Calculated properties

Compound  Case  Theory  Near-Fermi-level density of states (DOS, window half-width ≈ 0.2 eV) [states/eV per atom]  Spin polarisation in the vicinity of the Fermi level [%]  Largest single-site spin moment (m_max) [μ_B]
vanadium dioxide(R)  (100) facet, 9.1 Å thin film  PBEsol  0.420  87.76  1.340